DFT results

Within AM05, OsRu3GeSn3 in P1, no. 1 is found to have a ΔE_mix vs. R3 Ru4GeSn3 and R3 Os4GeSn3 of -5.635 meV per atom.